Compound	Space group	System	Functional	Remark	Result
AgSn2Sb	Imma	-	r²SCAN	-	volume 26.3 Å³ per atom
monoclinic Sc₂CuC₂	C2/m	-1% uniaxial strain along [001]	GGA-PBEsol	-	volume 13.2 Å³ per atom
rhombohedral Al₃PtCu	R3m	at 2.5 GPa	r²SCAN	-	volume 14.3 Å³ per atom
monoclinic BaTa₂S₆	C2/m	-1% biaxial strain in the (100) plane	HSE	-	lattice constant a 11.90 Å; lattice constant b 4.668 Å; lattice constant c 9.306 Å; density 4.799 g/cm³; mean distance to the nearest neighbour 2.396 Å; shortest distance from Ta to its first shell of neighbours 2.252 Å
tetragonal tantalum(IV) oxide	I4₁/amd	-	SevenNet-0 (machine-learned potential)	-	energy of formation -2.62 eV per atom
monoclinic Y2O3	C2/m	at 20 GPa	MS1	-	hole mass (harmonic mean over directions) 2.115 m_e
orthorhombic lutetium(III) oxide	Cmcm	-3% biaxial strain in the (010) plane, other dimensions held	GGA-PBEsol	-	median energy of the optical transitions 8.929 eV; energy relative to the unstrained cell 31.86 meV/atom; mean in-plane stress, positive in tension -14.03 GPa
monoclinic ZrTi₂Se₆	C2/m	+2% biaxial strain in the (001) plane	HSE06+D3(BJ)	doubtful	calculated band gap 0.27 eV